First-principles data

Fe2BiO5 in Pbam, No. 55; r²SCAN+U; total magnetic moment per atom: 0.0 Bohr magnetons per atom